First-principles data

Crystal & Symmetry & Case & Method & Remark & Result \\
\hline
VS & P-6m2 & (11-20) surface, 6.2 Å film & PBEsol+SOC & - & density of states within about 0.2 eV of the Fermi level 0.692 states/eV per atom; largest spin moment on one atom 1.412 μB; largest orbital moment on one atom, in size 0.020 μB \\
Mn23C6 & Fm-3m & O substituting for C, 1 in 6 & DFT (PBEsol) & doubtful & substitution energy 0.5 eV \\
Ti2PtCuAl2 & P-6m2 & - & DFT (r2SCAN) & - & density of states within about 0.4 eV of the Fermi level 0.773 states/eV per atom \\
TiSn2PtSe8 & P2/m & neutral platinum on the selenium site (next to 2 Sn and 1 Ti), 24-atom cell, from the pure elements & BEEF-vdW & doubtful: it includes the strain energy of another functional's geometry & defect formation energy 0.7 eV \\
LaRhNiSnAs & P4/nmm & - & DFT (PBEsol) & - & density of states within about 0.4 eV of the Fermi level 0.663 states/eV per atom \\
CsHSe & P-1 & neutral hydrogen self-interstitial, 36-atom cell & TASK & - & net spin moment of the cell 1 μB; largest spin moment on one atom 0.420 μB \\
PdNb2S2Se4 & C2/m & sheet, 1 layer & rVV10 & - & density of states within about 0.2 eV of the Fermi level 0.183 states/eV per atom \\
Ge3S2I2 & C2/m & 2D form, 1 layer & GAM & - & mean electron mass 0.20 electron masses \\
Y2Co4GaGe3 & C222 & Al substituting for Ge (4-fold site), 1 in 9 & PET-OMAD-S (machine-learned potential) & - & substitution energy 0.2 eV \\
GaB4P4Sb & I-4 & neutral gallium on the antimony site, 40-atom cell, from the pure elements & DFT (r2SCAN) & - & defect formation energy 1.6 eV \\
InSn2Te3(11-20) slab & P-3m1 & 4.4 Å film & hybrid DFT (HSE06) & - & density of states within about 0.2 eV of the Fermi level 0.339 states/eV per atom \\
Ag3LaGa2O6 & C2/m & - & AM05 & doubtful: it includes the strain energy of another functional's geometry & energy of formation -1.4 eV per atom \\